DFT results

formula	space group	method	stiffness matrix element C44 [GPa]	Voigt-Reuss-Hill Poisson ratio ν$_{VRH}$	longitudinal sound velocity v$_l$ (polycrystalline) [km s⁻¹]	transverse wave speed c$_T$ in a polycrystalline solid [km s⁻¹]	Debye temperature (elastic) [K]
trigonal BaMg$_2$SbBi	P3m1	PET-OMAD-S (machine-learned potential)	25.14	0.245	3.504	2.035	210.7
trigonal ordered Cd$_{0.5}$Hg$_{0.5}$Se$_{0.25}$Te$_{0.75}$	P3m1	DFT-PBEsol	11.15	0.360	2.970	1.388	145.2
tetragonal NaZnAsO$_4$	I$\bar{4}$	SevenNet-0 (machine-learned potential)	20.58	0.340	4.417	2.174	290.6
CdInAsS	R3m	DFT (LDA)	20.35	0.333	4.196	2.099	238.0
tetragonal MoPt$_3$Cu$_2$	P4/mmm	PET-MAD-S 1.6 (machine-learned potential)	123.6	0.290	4.559	2.478	340.8
RbZnP	P4/nmm	DFT-PBEsol	11.07	0.210	3.277	1.986	227.3
HfLu2Au	P4/mmm	PET-OMat-S (machine-learned potential)	51.22	0.294	3.160	1.706	197.6
Zn2OSe	I-42d	PET-OMat-S (machine-learned potential)	53.08	0.332	4.863	2.438	315.8
trigonal MgZn$_5$O$_6$	P$\bar{3}$m1	rigid-ion Morse (force field)	106.5	0.251	7.034	4.054	641.3
SrMgSe2	R3m	PET-MAD-S 1.6 (machine-learned potential)	28.04	0.255	4.575	2.625	295.1
tetragonal ordered RbCaAs$_{0.5}$Sb$_{0.5}$	P4mm	PET-MAD-S 1.6 (machine-learned potential)	8.22	0.258	3.348	1.914	188.6
tetragonal Mo$_4$PdSi$_5$	P4/mmm	PET-MAD-S 1.6 (machine-learned potential)	84.29	0.348	6.067	2.930	409.2